{"formula": "ordered Sn0.5Ge0.25Si0.25(10-10) slab", "sg": "P-3m1", "case": "14.6 Å film, hydrogen-capped", "xc": "r²SCAN", "calculated band-gap energy [eV]": 0.00}